{"formula": "2H-molybdenum(IV) sulfide", "case": "point defect Gd_Mo", "xc": "DD-RSH-CAM", "distance from the Gd atom to its nearest neighbour, S (charge -3) [Å]": 2.60, "displacement of the Gd atom from the lattice site (charge -3) [Å]": 0.01}
{"formula": "tungstenite (tungsten disulphide)", "sg": "#194", "case": "point defect Gd_W", "xc": "HSE06", "distance from the Gd atom to its nearest neighbour, S (charge -1) [Å]": 2.58, "displacement of the Gd atom from the lattice site (charge -1) [Å]": 0.02, "distance from the Gd atom to its nearest neighbour, S (charge -3) [Å]": 2.59, "displacement of the Gd atom from the lattice site (charge -3) [Å]": 0.01}